DFT results

HSE06 (relaxed in HSE06) gives O_i in amorphous InGaZnO4 generated with a cooling rate of 270 K/ps (remark: a learned potential made the glass; not checked against measurements; it may sooner change its charge at most sites; a lower hop is often missed) a standard deviation over sites of the lowest single-hop barrier (charge 0, the O-O bond passes to another pair of O) of 0.21 eV. r2SCAN predicts that amorphous indium tungsten zinc oxide (In:W:Zn = 3:1:2 in atomic ratio) with interstitial hydrogen (remark: a learned potential made the glass; not checked against measurements) has a SD over sites of the lowest one-hop proton transfer barrier to another O, charge state +1 of 0.27 eV and a std. dev. over sites of the lowest single-hop barrier, H from metal to hydroxyl, charge -1 of 0.27 eV.